Computed values

Cd3ZnSe2Te2 (space group P3m1); PBEsol; average volume per atom: 29.5 Å3/atom
VBr2 (space group P-3m1); r2SCAN+rVV10; largest on-site spin moment: 2.716 Bohr magnetons
TaWNb4 (space group Cmmm); PBEsol; DOS near E_F (about ±0.2 eV): 1.160 states/eV per atom; G_VRH: 47.43 GPa; modulus of elasticity (Hill average): 132.1 GPa; Poisson's ratio (Voigt–Reuss–Hill average): 0.393; longitudinal wave speed c_L in a polycrystal: 4.755 km s⁻¹; isotropic aggregate V_S: 1.998 km s⁻¹
Ba2AuSb (space group P4/mmm); PBEsol; theoretical density: 7.377 g/cm^3; average nearest-neighbour interatomic distance: 3.514 Å; lattice parameter a: 5.685 Å; lattice constant c: 4.132 Å; mean Ba-site bond distance (CN = 8): 3.514 Å
Si2C3 (space group I-4m2), at 5 GPa; SCAN; average volume per atom: 9.2 Å3/atom
BaIn2PbCl6 (space group R3); PBEsol; theoretical density: 3.840 g/cm^3; average nearest-neighbour interatomic distance: 2.925 Å; lattice parameter a: 7.872 Å; mean Ba-site bond distance (CN = 6): 3.023 Å
ZnAlAsSe (space group R3m), -1.5% biaxial strain in the (0001) plane; GW (G0W0 from r2SCAN); calculated direct gap E_g,dir: 2.723 eV
ZnO (space group P6_3mc), -1% biaxial strain in the (11-20) plane; PET-MAD-S 1.6 (machine-learned potential) (remark: without LO-TO splitting); maximum zone-center phonon frequency (no LO-TO splitting): 563 cm⁻¹
MgCdGe2Bi3As (space group P1); PET-OMat-S (machine-learned potential); formation enthalpy: 0.07 eV/atom
Sc2O2ClI (space group P4mm); r2SCAN; calculated direct gap E_g,dir: 2.868 eV
SiGeCl4 (space group Pmn2_1); HISS; calculated direct gap E_g,dir: 3.264 eV
Cs2PbO3 (space group Cmc2_1); optPBE-vdW; average volume per atom: 23.5 Å3/atom
Ca4Cu4SbAs3 (space group I4mm), at 20 GPa; PET-OMat-S (machine-learned potential) (remark: without LO-TO splitting); maximum zone-center phonon frequency (no LO-TO splitting): 306 cm⁻¹
SrAl2Bi2 (space group P63/mmc); PET-OMAD-S (machine-learned potential); lowest zone-center optical phonon frequency (negative if imaginary): 32.88 cm⁻¹
Be2TeO (space group Cmmm); r2SCAN (remark: doubtful: the cell and its end members may not have kept one structure); E_mix (ref. BeO and BeTe, both P42/mnm): 446.3 meV per atom
Ga4AlN5 (space group R3m); PET-MAD-S 1.6+D3(BJ) (machine-learned potential); formation enthalpy: -0.91 eV/atom
KTlI2 (space group R3m); TASK; calculated VBM–CBM gap: 4.94 eV
stannite Cu2CdSiTe4; PBEsol (remark: without LO-TO splitting); maximum zone-center phonon frequency (no LO-TO splitting): 349 cm⁻¹
Na2Pd3Se4 (space group Fmmm); HSE06; calculated VBM–CBM gap: 0.97 eV
As2O2Te (space group I4/mmm); r2SCAN (remark: without LO-TO splitting); maximum zone-center phonon frequency (no LO-TO splitting): 381 cm⁻¹
Nb4Se3S (space group P-6m2), at 15 GPa; r2SCAN; lowest zone-center optical phonon frequency (negative if imaginary): 95.00 cm⁻¹
Sn6SiO8 (space group F-43m); WC; formation enthalpy: -1.60 eV/atom
AgTeF6 (space group Fm-3m), +1.6% biaxial strain in the (111) plane; HISS (remark: without LO-TO splitting); maximum zone-center phonon frequency (no LO-TO splitting): 531 cm⁻¹
Na2SrPbI6 (space group R3); LDA; directional harmonic mean hole mass ⟨1/m_h*⟩⁻¹: 1.371 m_0
Ba2AuN (space group R-3m); MACE-MPA-0 (machine-learned potential); average volume per atom: 29.0 Å3/atom
In2Ga2SSe3 (space group R3m); HSE06+D3(BJ); electron effective mass: 0.17 m_0
Zr5Ru3 (space group P4/mmm), -0.75% uniaxial strain along [110]; HSE06; DOS near E_F (about ±0.2 eV): 0.526 states/eV per atom; energy relative to the unstrained structure: 0.543 meV per atom; uniaxial tensile stress (negative in compression): -1.353 GPa
K2MgHfTe4 (space group I-42m); HSE06; theoretical density: 4.650 g/cm^3; average nearest-neighbour interatomic distance: 2.980 Å; lattice parameter a: 8.819 Å; lattice constant c: 7.268 Å; mean Hf-site bond distance (CN = 4): 2.746 Å
La3Y3Zn3AlGa2 (space group Imm2); AM05 (remark: doubtful: it includes the strain energy of another functional's geometry); formation enthalpy: -0.37 eV/atom
MgAs2 (space group I4_122), +1.8% shear strain between [110] and [001]; DSH; calculated VBM–CBM gap: 1.54 eV
LiCuGa2Se2S2 (space group C2); HSE06; highest Γ-point phonon frequency of the simulation cell: 409.8 cm⁻¹; E_mix (ref. LiCuGa2Se4 and LiCuGa2S4, both I-42m): 3.161 meV per atom
Pd4S (space group P-42_1c), +1.2% uniaxial strain along [100]; PET-OMat-S (machine-learned potential) (remark: without LO-TO splitting); maximum zone-center phonon frequency (no LO-TO splitting): 296 cm⁻¹